ωB97M-V//PBE0-D3(BJ) predicts that the gas-phase reaction Pt(CH3)2(CO)2 → Pt(CH3)(CO)2 + CH3 (remark: not checked against measurements) has a heat of reaction, ΔH, at 298 K of 273.7 kJ/mol. B2GP-PLYP-D3(BJ)//ωB97X-D3(BJ) predicts that the gas-phase dissociative electron attachment e⁻ + AlMe(AsH3) → Al(AsH3) + CH3⁻ (remark: not checked against measurements) has a 0 K thermochemical threshold energy of 2.89 eV. harmonic transition-state theory on r2SCAN+rVV10//rev-vdW-DF2 predicts that the fragmentation of adsorbed SiHN(CH₃)₂ into N(CH₃)₂ and SiH adspecies on Si-terminated NiSi₂(111) (remark: the same calculation in rev-vdW-DF2 missed its lab check on barriers) has a base-10 logarithm of the forward reaction rate constant in s⁻¹ at 200 °C of 7.9, a base-10 logarithm of the forward reaction rate constant in s⁻¹ at 300 °C of 8.9, a base-10 logarithm of the forward reaction rate constant in s⁻¹ at 400 °C of 9.6 and a log10 kb (s⁻¹ per site, unit coverages) at 300 °C of 8.0. PBE0-D3(BJ) gives gaseous TeCl(NHMe) a dipole moment of 2.43 D, an energy of the highest-lying occupied molecular orbital of -6.30 eV, a calculated H-L gap of 4.37 eV, a zero-point vibrational correction of 145.6 kJ/mol, an entropy at 298 K and standard pressure of 345 J/(mol K) and a harmonic frequency of the strongest IR band of 530 cm^-1. HSE06 gives the point defect H_{C} in beta-SiC a shortest H–Si bond length, q = +3 of 1.94 Å, an off-center displacement of H (charge state +3) of 0.20 Å, a shortest H–Si bond length, q = +1 of 1.61 Å, an off-center displacement of H (charge state +1) of 1.04 Å, a shortest H–Si bond length, q = 0 of 1.61 Å and an off-center displacement of H (charge state 0) of 0.94 Å. LAK + defect scattering theory predicts that the point defect V_{Si} in orthorhombic Ru₂Si [Pnma, #62] (remark: not checked against measurements) has a direction-averaged residual resistivity per atomic percent in the dilute limit of 38.6 μΩ cm per at.%. r2SCAN gives cubic Pt [Fm3̄m, #225] (shear plane (001), shear direction [110], remaining stresses zero) (remark: a lower, probably false magnetic state was set aside; past the first instability in r2SCAN) a strain along the plane normal under 7% shear of 1.8 %, a strain along the plane normal under 10.5% shear of 3.4 %, a strain along the plane normal under 11.4% shear of 3.8 %, a strain along the plane normal under 12.2% shear of 4.2 %, a strain along the plane normal under 14% shear of 5.1 % and a strain along the plane normal under 15.8% shear of 5.9 %. HSE06 on r2SCAN geometries gives an O atom (bonded to 4 In; 3.10 Å from the defect) at an O vacancy holding two H (charge +2; as one H on metal and a hydroxyl; the missing O was bonded to 4 In; nearest metals In at 1.9 Å, In at 2.2 Å, In at 2.3 Å, In at 2.5 Å and In at 3.7 Å) in amorphous In2O3 (remark: such values missed their lab check; a learned potential made the glass) a NQCC C_Q for ¹⁷O of -2.34 MHz. ωB97X-D3(BJ) predicts that gaseous Zn(OH)2 (name: dihydroxozinc) has a zero-point energy of 0.699 eV, a harmonic wavenumber of the lowest-frequency vibration of 157 cm^-1 and a highest ν_harm of 3917 cm^-1. RPBE//r2SCAN+rVV10 predicts that the reaction H(surface) + 1/2 I2(g) → I(surface) + 1/2 H2(g) on Si₀.₅Ge₀.₅(100)-(2×1), initially with one H on each dimer atom, in which 4.9 H per nm² have been swapped for I (surface unit cell of 1.23 nm²) (remark: r2SCAN+rVV10 missed its lab check on metals; one random arrangement of the alloy) has an avg. reaction energy, zero to current coverage of -0.64 eV. ωB97M-V/SMD//B3LYP-D4 predicts that the second transition state in the aqueous cleavage of the Ga-O bond of Ga(OH)2(H2O)-OSn(OH)3 (a cluster model of an oxide of In, Ga, Zn or Sn, such as IGZO or ITO) by HF with H3O⁺ (3 further explicit waters, etchant at 1 mol/L, its parts already together, a path on which the metal first binds the new group; at this point: Ga-O breaks) has a Wiberg bond order between the central Ga and the leaving O of 0.14, a partial charge on the central Ga from IAO population analysis of 1.44 e and an IAO atomic charge on the departing O atom of -0.84 e. rev-vdW-DF2//r2SCAN+rVV10 gives the reaction BCl3(g) → BCl2* + Cl* (dissociative adsorption; BCl2 goes to the Si rest atom and Cl to the Si adatom) at an adatom and the nearest rest atom (bare Si and bare Si) on clean Si(111)-2×2 with adatoms (1.54 nm² surface cell) (remark: not checked against measurements) an initial-state adsorption energy ΔE_ads (negative if energetically favourable) of -1.40 eV and an E(product) − E(separated reactants) of -1.95 eV. HSE06 ΔSCF gives an O atom (bonded to 2 Si at 1.65 to 1.66 Å with an angle of 141°; 2.1 Å from the defect's centre; 0.1 Å into the Si from the Si/SiO2 interface at the channel's upper face) at a Si dangling bond (backed by two Si and one O) with added F (charge 0; 0.2 Å into the Si from the Si/SiO2 interface at the channel's upper face) in a stack of (001) silicon with HfO₂ over an interlayer of SiO₂ (remark: atoms' shifts narrowly missed their lab check; one small model of the interface) an O 1s core-level shift relative to the same atom in the defect-free structure of 0.18 eV. RPBE on r2SCAN geometries predicts that vacancy-assisted Ti migration in tetragonal CuAl₂ [I4/mcm, #140] (replacing aluminum, with an aluminum-site vacancy as its partner) (remark: the same calculation in r2SCAN missed its lab check) has a Q at fixed vacancy concentration of 0.60 eV. ωB97M-V//ωB97X-D3(BJ) predicts that the gas-phase dissociation Si(OH)(OEt)⁺ → Si(OEt) + OH⁺ (remark: not checked against measurements) has a dissociation energy at 0 K of 9.66 eV. r2SCAN+rVV10//rev-vdW-DF2 gives CH₂NCH₂ adsorbed on the Hf/N termination of HfN(100) (remark: the same calculation in rev-vdW-DF2 missed its lab check; the program warned about an electronic state) a formation energy E_f with respect to gaseous CH₄, NH₃ and H₂ of 1.95 eV.